[HSE06+D3(BJ)] Nb₅S₂ (space group I4/mmm) (remark: without LO-TO splitting): highest Γ-point phonon frequency = 335 cm-1
[DFT-PBEsol] WCrPt₂ (space group Cmmm) (remark: not the ground state; without LO-TO splitting): highest Γ-point phonon frequency = 218 cm-1
[SevenNet-l3i5 (machine-learned potential)] NaLiAuF6 (space group P-31c) (remark: without LO-TO splitting): highest Γ-point phonon frequency = 527 cm-1
[PET-MAD-S 1.6 (machine-learned potential)] TiV₃C₃ (space group R3m) (remark: without LO-TO splitting): highest Γ-point phonon frequency = 693 cm-1
[DFT-PBEsol] Li2Pb2Se3 (space group C2/m) (remark: without LO-TO splitting): highest Γ-point phonon frequency = 372 cm-1
[MACE-MPA-0 (machine-learned potential)] BaMgAg₂As₂O₈ (space group P-3) (remark: without LO-TO splitting): highest Γ-point phonon frequency = 829 cm-1
[N12] SrRuTeO₆ (space group P312) (remark: without LO-TO splitting): highest Γ-point phonon frequency = 661 cm-1
[DFT (LDA)] Pb₂FeH₆ (space group Fm-3m) (remark: without LO-TO splitting): highest Γ-point phonon frequency = 1654 cm-1
[DFT-r2SCAN] HfZr (space group P-6m2), +3% biaxial strain in the (0001) plane (remark: without LO-TO splitting): highest Γ-point phonon frequency = 134 cm-1
[DFT-HSE06] Sc₄ZrHg (space group P4/mmm) (remark: without LO-TO splitting): highest Γ-point phonon frequency = 187 cm-1
[PET-OMAD-S (machine-learned potential)] NaGaS₂ (space group I-42d) (remark: without LO-TO splitting): highest Γ-point phonon frequency = 366 cm-1
[PET-OMat-S (machine-learned potential)] Cr₂Hf₂C₃ (space group C2/m) (remark: without LO-TO splitting): highest Γ-point phonon frequency = 721 cm-1
[rVV10] CCl₃F₃Si (space group C2/m), under 1.5 GPa pressure (remark: without LO-TO splitting): highest Γ-point phonon frequency = 1140 cm-1
[DFT-HSE06] Ca₂MgAu₂ (space group Immm) (remark: without LO-TO splitting): highest Γ-point phonon frequency = 241 cm-1
[DFT-PBEsol] MgPd₅Sn (space group P4/mmm) (remark: without LO-TO splitting): highest Γ-point phonon frequency = 257 cm-1
[DFT-r2SCAN] hanawaltite (Hg₇O₃Cl₂), under biaxial strain of -2% in the (001) plane (remark: without LO-TO splitting): highest Γ-point phonon frequency = 575 cm-1
[PET-OMat-S (machine-learned potential)] W₄MoN₅ (space group P-6m2) (remark: without LO-TO splitting): highest Γ-point phonon frequency = 465 cm-1
[DFT-PBEsol] Pb3Sc2O6 (space group I4/mmm) (remark: without LO-TO splitting): highest Γ-point phonon frequency = 597 cm-1
[rVV10] C₁₀H₈As₃O₆Nb (space group C2) (remark: without LO-TO splitting): highest Γ-point phonon frequency = 3104 cm-1
[PET-OMat-S (machine-learned potential)] Cs2InCrBr6 (space group Fm-3m) (remark: not the ground state; without LO-TO splitting): highest Γ-point phonon frequency = 223 cm-1
[PET-OMat-S (machine-learned potential)] Cr2Rh3 (space group I4/mmm) (remark: without LO-TO splitting): highest Γ-point phonon frequency = 215 cm-1
[DFT-HSE06] Ti₆Ga₂O (space group Fm-3m) (remark: without LO-TO splitting): highest Γ-point phonon frequency = 491 cm-1
[PET-OMAD-S (machine-learned potential)] Mg₃SnSe₂Te₂ (space group P4/mmm) (remark: without LO-TO splitting): highest Γ-point phonon frequency = 252 cm-1
[MACE-MPA-0 (machine-learned potential)] TiHfIn (space group P4/nmm) (remark: without LO-TO splitting): highest Γ-point phonon frequency = 193 cm-1
[DFT-PBEsol] Sr₂ScIn₃O₈ (space group R-3m) (remark: without LO-TO splitting): highest Γ-point phonon frequency = 587 cm-1
[PET-OMAD-S+D3(BJ) (machine-learned potential)] monoclinic benzene (C₆H₆), under 1 GPa pressure (remark: without LO-TO splitting): highest Γ-point phonon frequency = 3100 cm-1
[DFT-PBEsol] Cs₂KIrO₆ (space group Fm-3m) (remark: without LO-TO splitting): highest Γ-point phonon frequency = 777 cm-1
[MACE-MPA-0 (machine-learned potential)] Ni₄Ga₃Ge (space group R3) (remark: without LO-TO splitting): highest Γ-point phonon frequency = 260 cm-1
[DFT-PBEsol] K2AgCl (space group Cmcm) (remark: without LO-TO splitting): highest Γ-point phonon frequency = 167 cm-1
[DFT-HSE06] Au₂ZnGa₃ (space group Pn-3m) (remark: without LO-TO splitting): highest Γ-point phonon frequency = 184 cm-1
[MACE-MPA-0 (machine-learned potential)] Sr₃Ir (space group P6₃22) (remark: without LO-TO splitting): highest Γ-point phonon frequency = 146 cm-1
[Stillinger-Weber (force field)] HgZnSSe (space group R3m), under biaxial strain of -1.5% in the (0001) plane (remark: without LO-TO splitting): highest Γ-point phonon frequency = 434 cm-1